Simulation summary

* Hf4 In1 Mn1 [C2/c]: DFT (r2SCAN) Hf 5d projected DOS at the Fermi level (states/eV per Hf atom) 0.88, Mn 3d projected DOS at the Fermi level (states/eV per Mn atom) 0.53, In 5s projected DOS at the Fermi level (states/eV per In atom) 0.024, In 5p projected DOS at the Fermi level (states/eV per In atom) 0.39
* HfTa2Nb3 [P4/mmm]: DFT (r2SCAN) Hf 5d projected DOS at the Fermi level (states/eV per Hf atom) 1.51, Ta 5d projected DOS at the Fermi level (states/eV per Ta atom) 1.19, Nb 4d projected DOS at the Fermi level (states/eV per Nb atom) 1.40
* B2 Co5 Si1 [I4/mcm]: DFT (r2SCAN) Co 3d projected DOS at the Fermi level (states/eV per Co atom) 0.44, Si 3p projected DOS at the Fermi level (states/eV per Si atom) 0.14, B 2p projected DOS at the Fermi level (states/eV per B atom) 0.16
* Fe1 Ge2 O9 Sr3 [P3̄m1]: r²SCAN+U Sr 4d projected DOS at the Fermi level (states/eV per Sr atom) 0.009, Fe 3d projected DOS at the Fermi level (states/eV per Fe atom) 0.19, Ge 4s projected DOS at the Fermi level (states/eV per Ge atom) 0.003, Ge 4p projected DOS at the Fermi level (states/eV per Ge atom) 0.008, O 2p projected DOS at the Fermi level (states/eV per O atom) 0.29
* Al2 Co1 Hf2 Ir2 Mg1 [P4̄m2]: DFT (r2SCAN) Hf 5d projected DOS at the Fermi level (states/eV per Hf atom) 0.56, Co 3d projected DOS at the Fermi level (states/eV per Co atom) 0.44, Ir 5d projected DOS at the Fermi level (states/eV per Ir atom) 0.25, Al 3p projected DOS at the Fermi level (states/eV per Al atom) 0.26
* Al1 Co2 Er2 [Immm]: DFT (r2SCAN) Er 5d projected DOS at the Fermi level (states/eV per Er atom) 0.57, Co 3d projected DOS at the Fermi level (states/eV per Co atom) 0.74, Al 3p projected DOS at the Fermi level (states/eV per Al atom) 0.57
* Nb1 Ni2 Rh6 [C2/m]: DFT (r2SCAN) Nb 4d projected DOS at the Fermi level (states/eV per Nb atom) 0.43, Ni 3d projected DOS at the Fermi level (states/eV per Ni atom) 1.24, Rh 4d projected DOS at the Fermi level (states/eV per Rh atom) 1.09
* Be12 V1 [I4/mmm]: DFT (r2SCAN) V 3d projected DOS at the Fermi level (states/eV per V atom) 0.69